Calculated properties

Sr3Ca3SiS8 in R-3m / r2SCAN+rVV10 / enthalpy of formation: -2.08 eV/atom
Na2YBiTe3Se in Pm / r²SCAN / enthalpy of formation: -1.19 eV/atom
Mg2Zn5Te7 in R3m / GGA-PBEsol / enthalpy of formation: -0.50 eV/atom
YPt6B2 in P6/mmm / MS2 (remark: doubtful: it includes the strain energy of another functional's geometry) / enthalpy of formation: -0.60 eV/atom
TiMo2NbC4 in Pmm2 / MACE-MPA-0 (machine-learned potential) / enthalpy of formation: -0.36 eV/atom
Sr2Zr3O8 in C2/m / MACE-MPA-0 (machine-learned potential) / enthalpy of formation: -3.40 eV/atom
RhCu2 in P-62m / r²SCAN / enthalpy of formation: 0.16 eV/atom
MoCoRh5Pb in Pmmm / HSE / enthalpy of formation: -0.07 eV/atom